Calculated properties

Ga replacing Ge (Ga_Ge) in calcium scandium copper germanide (CaScCu2Ge2) (space group No. 164) (Ga doping level: 12.5%) was studied in r2SCAN, where its electronic density of states near the Fermi level (within about 0.4 eV) equals 0.332 states/eV per atom.
Within HSE06, I substituting for S in Zn3SSe2 (space group Cc) (1 in 6) is found to have a theoretical largest energy gap near the Fermi level of 2.432 eV and a theoretical energy separation between the highest filled and lowest empty states of 0.000 eV.